* Co<sub>2</sub>F<sub>6</sub>Na (C2/m, no. 12): r2SCAN+U shifted to the HSE06 gap refractive index at long wavelengths 2.46
* FrNpF6 (R-3): r2SCAN shifted to the HSE06 gap refractive index at long wavelengths 1.55, electronic permittivity 2.39, refractive index at 589 nm 1.56, birefringence at long wavelengths 0.017, birefringence at 589 nm 0.017, Abbe number 58
* IO<sub>6</sub>PtSr (P312, no. 149): r2SCAN shifted to the HSE06 gap refractive index at long wavelengths 2.35, electronic permittivity 5.52, refractive index at 589 nm 2.15, birefringence at long wavelengths 0.199, birefringence at 589 nm 0.431, onset of direct absorption at 1 per μm 1.38 eV
* Cl<sub>4</sub>I<sub>2</sub>K<sub>2</sub>Np (C2/m, no. 12): r2SCAN+rVV10 shifted to the HSE06 gap refractive index at long wavelengths 1.82, electronic permittivity 3.32, refractive index at 589 nm 1.88, birefringence at long wavelengths 0.104, birefringence at 589 nm 0.139, Abbe number 15
* Br<sub>6</sub>CuPuRb<sub>2</sub> (C2/m, no. 12): r2SCAN+rVV10 shifted to the HSE06 gap refractive index at long wavelengths 1.79, electronic permittivity 3.21, refractive index at 589 nm 1.83, birefringence at long wavelengths 0.065, birefringence at 589 nm 0.085, Abbe number 26
* iron(II) iodide (FeI<sub>2</sub>) (C2/m, no. 12): r2SCAN+U+rVV10 shifted to the HSE06 gap refractive index at long wavelengths 2.24, electronic permittivity 5.02, refractive index at 589 nm 2.35, birefringence at long wavelengths 0.138, birefringence at 589 nm 0.183, Abbe number 14
* Fe3(AsO4)2(O2)4 (P-1): r2SCAN+U shifted to the HSE06 gap refractive index at long wavelengths 2.44, electronic permittivity 6.19, refractive index at 589 nm 1.97, birefringence at long wavelengths 1.093, birefringence at 589 nm 0.314, onset of direct absorption at 1 per μm 1.13 eV
* C<sub>3</sub>FeN<sub>3</sub>Sr<sub>3</sub> (P-3, no. 147): r2SCAN shifted to the HSE06 gap refractive index at long wavelengths 2.53, electronic permittivity 6.46, refractive index at 589 nm 2.68, birefringence at long wavelengths 0.431, birefringence at 589 nm 1.051, onset of direct absorption at 1 per μm 1.34 eV
* Br<sub>6</sub>Cs<sub>2</sub>MgPu (Fm-3m, no. 225): r2SCAN+rVV10 shifted to the HSE06 gap refractive index at long wavelengths 1.89, electronic permittivity 3.57, refractive index at 589 nm 2.08, onset of direct absorption at 1 per μm 1.38 eV, calculated onset above band gap 0.06 eV, onset of direct absorption at 10 per μm 2.28 eV
* MnP<sub>2</sub>S<sub>8</sub> (P-1, no. 2): r2SCAN+rVV10 shifted to the HSE06 gap refractive index at long wavelengths 2.92, electronic permittivity 8.59, refractive index at 589 nm 3.05, birefringence at long wavelengths 0.583, birefringence at 589 nm 1.126, onset of direct absorption at 1 per μm 1.15 eV
* Tl2NpW3O12 (R-3m): r2SCAN shifted to the HSE06 gap refractive index at long wavelengths 2.22, electronic permittivity 4.92, refractive index at 589 nm 2.34, birefringence at long wavelengths 0.091, birefringence at 589 nm 0.141, onset of direct absorption at 1 per μm 2.59 eV
* F<sub>7</sub>K<sub>2</sub>Li<sub>2</sub>Sr (C2/m, no. 12): r2SCAN shifted to the HSE06 gap refractive index at long wavelengths 2.81, refractive index at 589 nm 1.33